Computed values

[LAK] In3Al3N4As2 (P3m1): DOS within ~0.4 eV of EF = 0.044 states/eV per atom
[GGA-PBE] WTiO4 (P21/c), +2% [100] uniaxial strain: DOS within ~0.4 eV of EF = 0.555 states/eV per atom, strain energy = 2.236 meV per atom, uniaxial stress (+ tensile, − compressive) = 3.660 GPa
[GGA-PBE] SrMg2 (Fd-3m): DOS within ~0.4 eV of EF = 0.748 states/eV per atom, ΔE (vs. P63/mmc phase) = 3.00 meV per atom
[rVV10] Pd2TeSeS2 (P21): DOS within ~0.4 eV of EF = 0.175 states/eV per atom
[DFT-LDA] WV3Se7Te (P3m1): DOS within ~0.4 eV of EF = 0.549 states/eV per atom, spin polarization ratio near the Fermi energy = -11.95 %, maximum atom-resolved spin moment = 0.562 Bohr magnetons
[GGA-PBE] Au2CuSn3 (P63/mcm), +3% equibiaxial strain in (0001), other strain components zero: DOS within ~0.4 eV of EF = 0.404 states/eV per atom, strain energy = 19.56 meV per atom, average of the two in-plane principal stresses (tension taken as positive) = 4.046 GPa
[revPBE] TaRuSe4 (P21/c): DOS within ~0.4 eV of EF = 0.595 states/eV per atom
[r²SCAN] HfRe2 (P63/mmc): DOS within ~0.4 eV of EF = 0.779 states/eV per atom